r²SCAN+D3(BJ) gives Hf3S2SeTe3 (space group R3) an a of 6.602 Å, a lattice parameter c of 19.28 Å, a density ρ of 7.266 g/cm3 and an average nearest-neighbour interatomic distance of 2.660 Å.

DFT (PBEsol) predicts that LuAsO3 (space group R3m) has a formation enthalpy of -2.41 eV/atom.

rev-vdW-DF2 predicts that W4Se5Te3 (space group Cm) ([010] axis strained uniaxially by +1.2%) has a hole effective mass (harmonic mean over directions) of 1.056 m_0, a strain energy per atom of 1.493 meV atom⁻¹ and a uniaxial stress σ (positive in tension) of 1.793 GPa.

DFT (PBEsol) predicts that spinel CuCr2Se4 ([111] axis strained uniaxially by -2.25%) has a net spin moment of 0.74 μ_B/atom. When unstrained CuCr2Se4 (normal spinel, Fd-3m) is measured, the saturation moment per atom is 0.706 μB.

r2SCAN meta-GGA predicts that Hg7Se6Te (space group R3m) (under 1.5 GPa pressure) has a volume change of -2.860 %.

DFT-LDA predicts that YGeNO2 (space group Imma) (remark: doubtful: it includes the strain energy of another functional's geometry) has a formation enthalpy of -2.17 eV/atom.

DFT (PBEsol) predicts that Mg2ZnSb2 (space group P3m1) has an atomic volume of 24.3 Å³/atom.

rev-vdW-DF2 predicts that ZrNbMo2S8 (space group P-6m2) has an atomic volume of 19.2 Å³/atom.

DFT (PBEsol) gives C10H8I2N2Pt (space group C2/c) (remark: doubtful: it includes the strain energy of another functional's geometry) a formation enthalpy of -0.09 eV/atom.

r2SCAN meta-GGA predicts that Sn4Ge4SeSTe6 (space group P-1) (+2.4% biaxial strain in the (001) plane) has an a of 7.621 Å, a lattice constant b of 8.749 Å, a lattice parameter c of 8.583 Å, a density ρ of 5.851 g/cm3, an average nearest-neighbour interatomic distance of 2.895 Å and a distance from sulfur to the closest atom in its first coordination shell of 2.864 Å.

MS0 predicts that CdGeTeO6 (space group P-31c) has a conduction-band effective mass of 0.27 m_0.

MS1 predicts that AlW3 (space group Immm) has a mean density of states in a window of roughly ±0.2 eV centred on E_F of 0.638 states/eV per atom and a mean Fermi velocity ⟨v_F⟩ of 4.231 10⁵ m/s.

evGW0@r²SCAN predicts that SiGe (space group P-6m2) ((10-10) biaxial strain, ε = +0.75%) has a calculated minimum direct band gap of 1.413 eV.

optB86b-vdW gives mercury telluride (HgTe) (space group P63/mmc) (under 1 GPa pressure) a calculated band-gap energy of 0.00 eV. As measured, HgTe (phase not stated) at ambient pressure has a band gap of 0.0 eV (zero-gap material).

DFT-LDA gives RbAgHgTe2 (space group I-4m2) an atomic volume of 29.3 Å³/atom.

rev-vdW-DF2 predicts that calcium disulfide (CaS2) (space group P-3m1) has an atomic volume of 23.1 Å³/atom.